According to HSE06 on r²SCAN geometries, an In atom (bonded to 6 O; 3.94 Å from the defect) at an O vacancy (charge +2; the missing O was bonded to 3 In and 1 Ga; nearest metals Ga at 2.1 Å, In at 2.3 Å, In at 2.6 Å, In at 2.6 Å and Ga at 3.3 Å) in amorphous InGaZnO4 of low density (5.53 g/cm³) (remark: such values missed their lab check, which had only other elements; a learned potential made the glass; includes a lasting rearrangement of the glass) has a quadrupole coupling C_Q of ¹¹⁵In of 139 MHz.

According to r²SCAN, an In atom (bonded to 4 O at 2.03 to 2.14 Å) in amorphous In2O3 (defect-free, quenched sample 3) (remark: such values missed their lab check, which had only other elements; a learned potential made the glass) has a quadrupole coupling C_Q of ¹¹⁵In of -306 MHz and a field-gradient asymmetry η of 0.46.

According to LAK on r²SCAN geometries, an In atom (bonded to 5 O; 2.57 Å from the defect) at an O vacancy holding two H (charge +2; as one H on metal and a hydroxyl; the missing O was bonded to 3 In; nearest metals In at 1.9 Å, In at 2.1 Å, In at 2.3 Å, In at 3.1 Å and Ga at 3.3 Å) in amorphous 2:1:1 indium-gallium-zinc oxide (remark: such values missed their lab check, which had only other elements; a learned potential made the glass) has a quadrupole coupling C_Q of ¹¹⁵In of 213 MHz.

According to r²SCAN, an In atom (bonded to 5 O; 3.71 Å from the defect) at an O vacancy (charge 0; the missing O was bonded to 1 In and 2 Ga; nearest metals Ga at 2.0 Å, In at 2.0 Å, Ga at 2.7 Å, Ga at 3.2 Å and In at 3.5 Å) in amorphous indium gallium oxide with an atomic In:Ga ratio of 3:1 (remark: such values missed their lab check, which had only other elements; a learned potential made the glass) has a quadrupole coupling C_Q of ¹¹⁵In of 302 MHz and a field-gradient asymmetry η of 0.64.

At the HSE06 on r²SCAN geometries level, an In atom (bonded to 5 O; 3.71 Å from the defect) at an O vacancy (charge +2; the missing O was bonded to 1 In and 2 Ga; nearest metals Ga at 1.7 Å, Ga at 1.8 Å, In at 2.1 Å, Ga at 3.0 Å and Ga at 3.2 Å) in amorphous indium gallium oxide with an atomic In:Ga ratio of 1:1 (remark: such values missed their lab check, which had only other elements; a learned potential made the glass) shows a quadrupole coupling C_Q of ¹¹⁵In of 285 MHz.

According to LAK on r²SCAN geometries, an In atom (bonded to 4 O at 2.05 to 2.15 Å) in amorphous 10:1:1 indium-gallium-zinc oxide (undefected host, quenched structure no. 3) (remark: such values missed their lab check, which had only other elements; a learned potential made the glass) has a quadrupole coupling C_Q of ¹¹⁵In of 188 MHz.

At the r²SCAN level, an In atom (bonded to 5 O; to 4 O without the defect; 3.53 Å from the defect) at interstitial H (charge -1; as H on metal; nearest metals Ga at 1.5 Å, Ga at 2.6 Å, Ga at 2.9 Å, In at 2.9 Å and In at 3.3 Å) in amorphous indium gallium oxide with an atomic In:Ga ratio of 2:1 (remark: such values missed their lab check, which had only other elements; a learned potential made the glass; usually not the lowest form at this charge; includes a lasting rearrangement of the glass) shows a quadrupole coupling C_Q of ¹¹⁵In of -270 MHz and a field-gradient asymmetry η of 0.47.